{"formula": "cubic B6Fe3Ni20", "sg": "Fm-3m", "case": "Ni-site Zn (Zn_Ni) (3-fold site), 1 out of 20", "xc": "DFT-PBE", "unit-cell edge length a [Å]": 10.51, "avg. dopant–NN distance (3 neighbors) [Å]": 2.251, "per-atom volume change ΔV/V0 [%]": 1.147}
{"formula": "orthorhombic PdPtSTe", "sg": "Pmm2", "case": "Pt-site Bi (Bi_Pt), 25% Bi substitution", "xc": "DFT-PBEsol", "unit-cell edge length a [Å]": 3.780, "length of lattice vector b [Å]": 3.776, "c-axis lattice parameter [Å]": 6.476, "avg. dopant–NN distance (4 neighbors) [Å]": 2.836, "per-atom volume change ΔV/V0 [%]": 4.468}
{"formula": "tetragonal NiPtSi2", "sg": "P4mm", "xc": "DFT-PBEsol", "unit-cell edge length a [Å]": 3.266, "c-axis lattice parameter [Å]": 4.848}
{"formula": "orthorhombic PdSi2Ti", "sg": "Pmc2_1", "xc": "DFT-PBEsol", "unit-cell edge length a [Å]": 3.728, "length of lattice vector b [Å]": 4.756, "c-axis lattice parameter [Å]": 6.524, "crystal density [g/cc]": 6.043, "⟨dNN⟩ [Å]": 2.439, "shortest nearest-neighbor distance [Å]": 2.432}
{"formula": "orthorhombic AuCuSn8", "sg": "C222", "case": "Sn-site Sb (Sb_Sn) (site 2 of 2), 12.5% Sb substitution", "xc": "DFT-PBEsol", "unit-cell edge length a [Å]": 6.400, "length of lattice vector b [Å]": 11.73, "c-axis lattice parameter [Å]": 6.445, "avg. dopant–NN distance (4 neighbors) [Å]": 2.952, "per-atom volume change ΔV/V0 [%]": 0.245}
{"formula": "tetragonal Al4MgS8Zn", "sg": "I-4m2", "xc": "DFT-PBEsol", "unit-cell edge length a [Å]": 7.127, "c-axis lattice parameter [Å]": 10.07}
{"formula": "Rb4SnS4", "sg": "P-43m", "xc": "DFT-PBEsol", "unit-cell edge length a [Å]": 6.674, "crystal density [g/cc]": 3.290, "⟨dNN⟩ [Å]": 2.816, "mean nearest-neighbour (NN) distance of tin for a coordination number of 4 [Å]": 2.412}
{"formula": "ordered In0.25Ga0.75Se", "case": "In-site Hg (Hg_In) in a sheet, 1 out of 4", "xc": "DFT-r2SCAN", "unit-cell edge length a [Å]": 3.843, "length of lattice vector b [Å]": 6.689, "thickness between the outermost atoms [Å]": 5.056, "avg. dopant–NN distance (4 neighbors) [Å]": 2.637, "per-atom area change ΔA/A0 [%]": 0.934}
{"formula": "TaNbC2", "sg": "R-3m", "case": "Sc substituting for Nb, 1 in 7", "xc": "DFT-PBE", "unit-cell edge length a [Å]": 3.173, "c-axis lattice parameter [Å]": 15.55, "avg. dopant–NN distance (6 neighbors) [Å]": 2.274, "per-atom volume change ΔV/V0 [%]": 0.379}
{"formula": "HfZr3O8", "sg": "Pmm2", "case": "Y substituting for Zr (site 2 of 2), 1 in 6", "xc": "DFT-PBEsol", "unit-cell edge length a [Å]": 3.621, "length of lattice vector b [Å]": 7.222, "c-axis lattice parameter [Å]": 5.150, "avg. dopant–NN distance (4 neighbors) [Å]": 2.238, "per-atom volume change ΔV/V0 [%]": 2.137}
{"formula": "Mo2Zr Laves phase", "case": "Zr-site Y (Y_Zr), 1 out of 8", "xc": "DFT-r2SCAN", "unit-cell edge length a [Å]": 7.621, "avg. dopant–NN distance (16 neighbors) [Å]": 3.213, "per-atom volume change ΔV/V0 [%]": 0.879}
{"formula": "ZrN", "sg": "P63/mmc", "xc": "DFT-PBEsol", "unit-cell edge length a [Å]": 3.165, "c-axis lattice parameter [Å]": 5.443, "crystal density [g/cc]": 7.401, "⟨dNN⟩ [Å]": 2.278, "shortest nearest-neighbor distance [Å]": 2.278, "observed": "ZrN (cubic, Fm-3m): density = 7.32 g/cm³ (293 K)"}
{"formula": "triclinic ordered Hf0.25Zr0.75N", "sg": "P-1", "xc": "DFT-PBEsol", "unit-cell edge length a [Å]": 3.209, "length of lattice vector b [Å]": 5.558, "c-axis lattice parameter [Å]": 5.560}
{"formula": "trigonal CdGe2I6", "sg": "P-3m1", "case": "Ge-site In (In_Ge), 1 out of 8", "xc": "rev-vdW-DF2", "unit-cell edge length a [Å]": 4.258, "c-axis lattice parameter [Å]": 20.73, "avg. dopant–NN distance (6 neighbors) [Å]": 3.124, "per-atom volume change ΔV/V0 [%]": 0.728}
{"formula": "hcp In", "sg": "P63/mmc", "xc": "DFT-PBE", "unit-cell edge length a [Å]": 3.391, "c-axis lattice parameter [Å]": 5.549}
{"formula": "kesterite-type Cu2Se4SiZn", "case": "Si-site Bi (Bi_Si), 1 out of 4", "xc": "DFT-PBEsol", "unit-cell edge length a [Å]": 5.572, "c-axis lattice parameter [Å]": 11.10, "avg. dopant–NN distance (4 neighbors) [Å]": 2.722, "per-atom volume change ΔV/V0 [%]": 3.455}